{"compound": "c-elemental silicon", "system": "vanadium interstitial adjacent to a substitutional gold dopant, overall spin moment 2 μB when the defect charge is +2, 1 μB when it is +1", "method": "DD-r²SCAN", "remark": "may be a broken-symmetry spin state", "E(+/2+) - E_VBM [eV]": 0.06, "E_CBM - E(+/2+) [eV]": 1.09}
{"compound": "disilicon dinitride oxide", "space_group": "Cmc21", "system": "nickel substituting for silicon, overall spin moment 5 μB when the defect charge is +1, 4 μB when it is 0", "method": "DFT (r2SCAN)", "remark": "the spin is unsure; one charge would lose its carrier to a band; this method missed its lab check", "E(0/+) - E_VBM [eV]": -0.07, "E_CBM - E(0/+) [eV]": 5.70}
{"compound": "silicon carbodiimide nitride", "space_group": "Aea2", "system": "erbium substituting for silicon", "method": "hybrid DFT (HSE06)", "remark": "the host's gap may be too narrow; not checked against measurements; 4f levels left out", "E(-/3+) - E_VBM [eV]": 0.73, "E_CBM - E(-/3+) [eV]": 5.05}
{"compound": "α-quartz GeO2", "space_group": "P3121", "system": "Ag on Ge's site", "method": "hybrid DFT (HSE06)", "remark": "less sure for a partly filled d or f shell; the host's gap may be too narrow", "E(-/+) - E_VBM [eV]": 2.35, "E_CBM - E(-/+) [eV]": 3.23, "E(2-/-) - E_VBM [eV]": 4.25, "E_CBM - E(2-/-) [eV]": 1.34, "E(3-/2-) - E_VBM [eV]": 5.14, "E_CBM - E(3-/2-) [eV]": 0.45}
{"compound": "GaAl3P4", "space_group": "P-43m", "system": "W on Al's site, an ordered alloy", "method": "hybrid DFT (HSE06)", "remark": "spin-orbit coupling matters here, and is left out; less sure for a partly filled d or f shell", "E(0/+) - E_VBM [eV]": 1.42, "E_CBM - E(0/+) [eV]": 0.89, "E(-/0) - E_VBM [eV]": 2.14, "E_CBM - E(-/0) [eV]": 0.16}
{"compound": "substitutional defect Si_Se in an unsupported 1T-HfSe2 sheet one monolayer thick", "method": "hybrid DFT (HSE06)", "remark": "a charge is only barely stable; such values missed their lab check", "E(2-/-) - E_VBM [eV]": 1.23, "E_CBM - E(2-/-) [eV]": 0.13, "(-1/-2) transition level referenced to vacuum [eV]": -4.90}
{"compound": "wurtzite GaN", "space_group": "P63mc", "system": "Sn on Ga's site next to a vacancy of N, in its lowest form at each charge", "method": "DD-r²SCAN", "remark": "not checked against measurements", "E(+/2+) - E_VBM [eV]": 2.71, "pressure coefficient of ε(+2/+1) − EV [meV/GPa]": -12, "pressure coefficient of EC − ε(+2/+1) [meV/GPa]": 50}
{"compound": "interstitial O in amorphous In-Ga-Zn oxide (In:Ga:Zn = 1:3:6)", "system": "at a site where it rests at charge 0 as a peroxide ion, with O bonded to Ga at 1.94 Å, Ga at 1.97 Å, Zn at 2.35 Å, and O bonded to Zn at 2.06 Å, Zn at 2.32 Å, Zn at 2.49 Å", "method": "DFT (r2SCAN)", "remark": "a learned potential made the glass; not checked against measurements, and a related check on crystals missed; a single hole may be bound too weakly; one site in one model; a lower form of another sort isn't counted; the holes would rather be in the valence band", "E(2-/-) - E_VBM [eV]": -0.31}
{"compound": "beta-trisilicon tetranitride", "system": "hafnium substituting for silicon adjacent to carbon substituting for silicon, overall spin moment 1 μB when the defect charge is +1, 0 μB when it is 0, metastable arrangement when it is 0", "method": "HISS", "remark": "this method missed its lab check", "E(0/+) - E_VBM [eV]": 1.57, "E_CBM - E(0/+) [eV]": 5.05}
{"compound": "4H-carborundum", "space_group": "P63mc", "system": "fluorine interstitial adjacent to aluminum substituting for silicon, at the h site of Si, total magnetic moment 1 μ_B for q = -1 and 0 μ_B for q = -2", "method": "DD-r²SCAN", "remark": "one charge is never the lowest (negative U); the pair isn't bound at some charges", "E(2-/-) - E_VBM [eV]": 1.28, "E_CBM - E(2-/-) [eV]": 2.23}
{"compound": "zinc-blende SiGe", "space_group": "F-43m", "system": "Cu on Si's site, an ordered alloy, net spin 1 μB at charge 0 and 0 μB at charge -1", "method": "DD-r²SCAN", "remark": "the spin is unsure", "E(-/0) - E_VBM [eV]": 0.30, "E_CBM - E(-/0) [eV]": 0.80}
{"compound": "HfZrO4", "space_group": "Cmmm", "system": "interstitial Co", "method": "hybrid DFT (HSE06)", "remark": "a lower state may be missing; less sure for a partly filled d or f shell; a charge may not be stable; the host's gap may be too narrow; this method missed its lab check", "E(3+/4+) - E_VBM [eV]": 0.29, "E_CBM - E(3+/4+) [eV]": 5.07}